Cs2PoBr2Cl4 (space group I4/mmm) by DFT-HSE06 (remark: doubtful: it includes the strain energy of another functional's geometry) → enthalpy of mixing ΔH_mix from the Fm-3m end members Cs2PoBr6 and Cs2PoCl6 2.265 meV per atom